Rh_Ga (q = 0) in Y2RhGa6 (P-3, No. 147) (27-atom supercell, referenced to the pure elements) was studied in DFT-PBEsol, where its E_f equals -0.52 eV.